DFT results

Crystal	Space group	Method	Remark	Result
hexagonal K3Se2S	P-62m, no. 189	HSE06 hybrid DFT	-	calculated bandgap 1.71 eV
rhombohedral FeAuF6	R-3, no. 148	r²SCAN+U	-	n-type DOS effective mass 7.1 m_e; NC (300 K) 4.7e+20 per cm³; separation between the lowest conduction band and the next one of the same spin 0.19 eV; opposite-spin CB edge relative to the overall CB minimum 1.41 eV; effective mass of holes 2.2 m_e; hole DOS effective mass 3.8 m_e
rhombohedral Ag3BiS3	R3c, no. 161	r²SCAN+SOC	-	hole-band spin splitting 0.00 meV; VB spin-splitting coefficient α 0.09 eV Å; conduction-electron spin splitting 390 meV
orthorhombic LaPdPt	Imma, no. 74	r2SCAN meta-GGA	-	size of the Pd NMR quadrupolar coupling CQ 185 MHz; highest ν_NQR(Pd) 55.1 MHz
Ca3Y3Si4	Amm2	r2SCAN meta-GGA	-	elastic constant C44 42.2 GPa; elastic constant C55 50.2 GPa; elastic constant C66 53.2 GPa
monoclinic Mg4SnBi	C2/m, no. 12	r2SCAN meta-GGA	-	optical dielectric constant (real part, 633 nm) 11; imaginary part of the dielectric constant at a wavelength of 633 nm 12
monoclinic Sm2Si2O7	P21/c, no. 14	r2SCAN meta-GGA	4f levels left out	pressure coefficient of the band gap dE_g/dP 19.9 meV/GPa; calculated ∂Eg/∂(ln V) -2.22 eV; calculated volume deformation potential of the minimum direct band gap -2.22 eV; incompressibility K 111 GPa
Fe2P-type Mn2P	P-62m	r2SCAN meta-GGA	-	C_abs/V of a small sphere in water (400–700 nm) 16 μm²/μm³; C_abs/V of a small sphere in water (700–1350 nm) 4.9 μm²/μm³